Task: estimate the transition-state theory on ωB97M-V//r2SCAN+rVV10 result for the reaction Hf(NMe2)4 → HfC8H24N4(H)* (in which the surface's O-H bond parts, with what it took from the surface in brackets; Hf(NMe2)4 = tetrakis(dimethylamido)hafnium) at a full inhibitor layer of hexamethyldisilazane (bound by SiMe3(NHSiMe3) + H* → SiC3H9* + SiC3H11N; 2.5 per nm²), less one molecule per cell, on a-HfO2 (6.7 OH/nm²) (1.19 nm² cell, gas at 10 Pa) (remark: not checked against measurements; one patch of a glass that a learned potential made; with estimated vibrations).
Answer: common logarithm of the forward reaction rate coefficient (per second, from the adsorbed state) at 250 °C 7.8

Task: estimate the transition-state theory on optB88-vdW//r2SCAN+rVV10 result for the reaction Mo(CO)6 → Mo(CO)5* + CO at a full inhibitor layer of 1,2,4-triazole (bound by triazole + NH2* → C2H2N3* + NH3; 3.4 per nm²), less one molecule per cell, on a-Si3N4 slab terminated by NH2 (4.3 nm⁻²) and NH (4.3 nm⁻²) (1.16 nm² cell, gas at 10 Pa) (remark: not checked against measurements; its edge-sharing tetrahedra may be unusually reactive; one patch of a glass that a learned potential made; the slab has a lower form; with estimated vibrations).
Answer: common logarithm of the forward reaction rate coefficient (per second, from the adsorbed state) at 250 °C -2.7

Q: What does transition-state theory on optB88-vdW//r2SCAN+rVV10 give for the reaction O-H* + MoO2Cl2 → O-MoO2Cl* + HCl at a full inhibitor layer of butylphosphonic acid (bound by BuPO3H2 + OH* → PC4H10O3* + H2O; 0.7 per nm²) on methyl-terminated amorphous SiO2 with residual OH (2.8 Si-CH3 and 1.4 OH per nm²), a model of SiOCH (1.45 nm² cell, gas at 10 Pa) (remark: not checked against measurements; an unconfirmed saddle; one patch of a glass that a learned potential made; the slab may have a lower form; with estimated vibrations)?
A: The common logarithm of the forward reaction rate coefficient (per second, from the adsorbed state) at 400 °C is 2.1.

Task: estimate the transition-state theory on optB88-vdW//r2SCAN+rVV10 result for the reaction PCl3 → PCl2* + Cl* on a-Al2O3 (7.2 OH/nm²) (1.11 nm² cell, gas at 10 Pa) (remark: r2SCAN+rVV10 missed its lab check on sticking probabilities; a lower path may exist; includes a surface proton's move; one patch of a glass that a learned potential made; the slab has a lower form; with estimated vibrations).
Answer: common logarithm of the forward reaction rate coefficient (per second, from the adsorbed state) at 250 °C 2.4